Computed values

Task: estimate the GGA-PBEsol result for a single Bi adatom at an A step (with a square microfacet) of Hf(0001).
Answer: relative energy of the lower-edge step site (terrace = 0) -0.643 eV

Task: estimate the r2SCAN+rVV10 result for a single Nb adatom at a close-packed step of Mo(110) (remark: the slab's magnetism may be an artefact).
Answer: relative energy of the lower-edge step site (terrace = 0) -0.857 eV

Q: What does GGA-PBEsol give for a stepped Ta(110) surface with a single Zn adatom at a close-packed step?
A: The relative energy of the lower-edge step site (terrace = 0) is -0.482 eV.

Q: What does GGA-PBEsol give for a single Mg adatom at an A step (with a square microfacet) of Pd(111)?
A: The relative energy of the lower-edge step site (terrace = 0) is -0.827 eV.

Q: What does r2SCAN+rVV10 give for a stepped Cu(100) surface with a single Cr adatom at a close-packed step?
A: The relative energy of the lower-edge step site (terrace = 0) is -0.538 eV.